DFT results

With r2SCAN, we obtain for a Ge vacancy near the interface of SiO2 on Si0.5Ge0.5(001) strained to Si (3.7 Å into the Si0.5Ge0.5 from interface 1, at a site bonded to 1 Ge + 3 Si) (remark: one site in one model; the same calculation in HSE06 missed its lab check) a thermodynamic charge-state transition energy (0/-1) from the valence band top of Si0.5Ge0.5 of 0.29 eV.